Calculated properties

PBE+rVV10L gives trigonal In$_{4}$ScAlAs$_{4}$N$_{2}$ (#156) (remark: doubtful: it includes the strain energy of another functional's geometry) an alloy formation enthalpy from the P3m1 parent compounds In$_{4}$ScAlN$_{6}$ and In$_{4}$ScAlAs$_{6}$ of 159.3 meV/atom.